Computed values

| Formula | System | Method | Remark | Result |
|---|---|---|---|---|
| α-quartz SiO2(0001) with 9.7 geminal silanols per nm², then modified (added HCl: 4.2 per nm²) | recoil ejection of Cl from the surface, kick along the outward normal to the Cl atom, which has no covalent bonds to the surface and lies 1.03 Å below the highest atom, 1.44 nm² cell at 0 K, one trajectory after a recoil of 2.07 eV | r2SCAN molecular dynamics | may be off, as the trajectory didn't conserve energy well | angle of its flight from the normal (as the HCl comes clear) 44 degrees; kinetic energy of its lateral motion (as the HCl comes clear) 0.15 eV; kinetic energy of its rotation and vibration (as the HCl comes clear) 0.00 eV; kinetic energy of the slab (as the HCl comes clear) 0.45 eV; largest displacement in the slab (as the HCl comes clear) 3.93 Å |
| initially clean a-HfO2 carrying 2.5 HCl per square nanometre | recoil ejection of Hf from the surface, θ = 0° kick along the outward normal to Hf, 19.06 eV, anchored by 5 Hf-O and 2 Hf-Cl bonds, 1.56 Å below the highest atom, 1.19 nm² cell, 0 K, single trajectory | r2SCAN molecular dynamics | may be off, as the trajectory didn't conserve energy well; a learned potential made the glass | angle of its flight from the normal (as the HfClO(OH) comes clear) 17 degrees; kinetic energy of its lateral motion (as the HfClO(OH) comes clear) 0.13 eV; kinetic energy of its rotation and vibration (as the HfClO(OH) comes clear) 1.84 eV; kinetic energy of the slab (as the HfClO(OH) comes clear) 3.25 eV; largest displacement in the slab (as the HfClO(OH) comes clear) 3.33 Å |
| initially clean a-InGaZnO4 carrying 6.0 HCl per square nanometre | recoil ejection of GaCl from the surface, kick along the outward normal to the group GaCl as a whole with ligands that it shared with its neighbours, which has 4 Ga-O and 1 Cl-Zn bonds to the surface and whose Ga lies 3.52 Å below the highest atom, 1.16 nm² cell at 0 K, one trajectory after a recoil of 14.28 eV | r2SCAN molecular dynamics | may be off, as the trajectory didn't conserve energy well; a learned potential made the glass | angle of its flight from the normal (as the GaCl2(OH) comes clear) 40 degrees; kinetic energy of its lateral motion (as the GaCl2(OH) comes clear) 0.51 eV; kinetic energy of its rotation and vibration (as the GaCl2(OH) comes clear) 1.36 eV; kinetic energy of the slab (as the GaCl2(OH) comes clear) 3.50 eV; largest displacement in the slab (as the GaCl2(OH) comes clear) 1.75 Å |
| (111)-oriented copper with 9.1 × 10¹⁴ hydrogen atoms/cm² added to its bare surface | recoil ejection of CuH from the surface, single trajectory, E_recoil = 5.359 eV, whole-group kick of CuH (shared ligands counted) outward along the normal, 9 Cu-Cu + 1 Cu-H + 2 H-Cu anchoring bonds, Cu depth 0.93 Å below the highest atom, 0.66 nm² cell at 0 K | r2SCAN molecular dynamics | - | angle of its flight from the normal (as the Cu comes clear) 20 degrees; kinetic energy of its lateral motion (as the Cu comes clear) 0.02 eV; kinetic energy of the slab (as the Cu comes clear) 0.21 eV; largest displacement in the slab (as the Cu comes clear) 0.56 Å |